crystal  symmetry  functional  result
Li₃Al₂Nb₃O₁₂  R3  LDA  density 4.70 g cm⁻³
Ca₂N  R3̄m  r2SCAN  optical transmission window width above the lowest-energy plasmon 0.47 eV; spectral bandwidth of optical hyperbolicity 1.04 eV; CIELAB chroma 3; CIELAB lightness 51; a* -3; colour coordinate b* -2